Simulation summary

Crystal; Symmetry; System; Functional; Remark; Result
intermetallic InSn; P6₃/mmc; +0.5% biaxial strain parallel to (112̄0); PBE+D3(BJ); without LO-TO splitting; highest phonon wavenumber at q = 0 (without LO–TO splitting) 123 1/cm
Sn₂Ge₅Si; P3m1; -; DFT-LDA; doubtful: it includes the strain energy of another functional's geometry; ΔEf 0.08 eV per atom